- Ga₄GeSb₂Te in No. 121: HSE06 with spin-orbit coupling where it matters, at 300 K HSE06 electron DOS mass 0.09 mₑ
- Ag₂CdSiS₄ in No. 7, carriers: electrons: HSE06 with spin-orbit coupling where it matters, at 300 K HSE06 electron DOS mass 0.23 mₑ
- CuAl3P2Se2 in P-4m2: HSE06 with spin-orbit coupling where it matters, at 300 K HSE06 electron DOS mass 0.97 mₑ
- AgInSnS₄ in No. 91, carriers: both: HSE06 with spin-orbit coupling where it matters, at 300 K HSE06 electron DOS mass 0.15 mₑ, valence-band DOS effective mass md* from HSE06 4.19 mₑ
- BaAg2SnS4 in I222: HSE06 with spin-orbit coupling where it matters, at 300 K HSE06 electron DOS mass 0.32 mₑ
- In5Se5Br in Pmn21: HSE06 with spin-orbit coupling where it matters, at 300 K HSE06 electron DOS mass 0.87 mₑ
- Cu₂BeGeTe₄ in No. 82: HSE06 with spin-orbit coupling where it matters, at 300 K HSE06 electron DOS mass 0.39 mₑ
- LaCdAsO in P4/nmm, carriers: electrons: HSE06 with spin-orbit coupling where it matters, at 300 K HSE06 electron DOS mass 0.45 mₑ
- NdBi₂O₄Cl in No. 123, carriers: electrons: HSE06 with spin-orbit coupling where it matters, at 300 K (remark: without spin-orbit coupling) HSE06 electron DOS mass 0.31 mₑ
- Mg₂SnS₄ in No. 62: HSE06 with spin-orbit coupling where it matters, at 300 K HSE06 electron DOS mass 0.51 mₑ
- BiGaO₃ in No. 54: HSE06 with spin-orbit coupling where it matters, at 300 K HSE06 electron DOS mass 0.38 mₑ
- 3R-CuInO₂: HSE06 with spin-orbit coupling where it matters, at 300 K HSE06 electron DOS mass 0.46 mₑ
- hexagonal WSi₂: HSE06 with spin-orbit coupling where it matters, at 300 K HSE06 electron DOS mass 0.84 mₑ
- Sr₂La₂MgTi₃O₁₂ in No. 1, carriers: electrons: HSE06 with spin-orbit coupling where it matters, at 300 K HSE06 electron DOS mass 1.97 mₑ
- β-GeS₂, carriers: electrons: HSE06 with spin-orbit coupling where it matters, at 300 K HSE06 electron DOS mass 1.57 mₑ
- MgBeSn₂P₄ in No. 82: HSE06 with spin-orbit coupling where it matters, at 300 K HSE06 electron DOS mass 0.49 mₑ
- BiInO₄ in No. 65: HSE06 with spin-orbit coupling where it matters, at 300 K HSE06 electron DOS mass 0.15 mₑ
- Sr3Ga2N4 in Pnna, carriers: electrons: HSE06 with spin-orbit coupling where it matters, at 300 K HSE06 electron DOS mass 0.27 mₑ
- chalcopyrite AgGaSe₂: HSE06 with spin-orbit coupling where it matters, at 300 K HSE06 electron DOS mass 0.12 mₑ
- In5As3Se3 in Pmm2: HSE06 with spin-orbit coupling where it matters, at 300 K HSE06 electron DOS mass 0.09 mₑ
- stannite-type Cu₂ZnSiTe₄: HSE06 with spin-orbit coupling where it matters, at 300 K HSE06 electron DOS mass 0.38 mₑ
- PtSnSe in No. 198: HSE06 with spin-orbit coupling where it matters, at 300 K HSE06 electron DOS mass 2.57 mₑ
- tetragonal double perovskite Sr₂CdWO₆: HSE HSE06 electron DOS mass 4.84 mₑ, electron complexity factor (HSE06) 1.8, smallest principal electron effective mass (HSE06) 2.49 mₑ, me* (HSE06, heaviest direction) 3.90 mₑ, smallest HSE06-calculated vertical energy difference between the electron band and the next band near the CB edge 0.22 eV, assured Nv*K* for electrons (HSE06) 1.6
- Na2ReBr6 in P21/c, carriers: electrons: HSE06 with spin-orbit coupling where it matters, at 300 K (remark: without spin-orbit coupling) HSE06 electron DOS mass 4.75 mₑ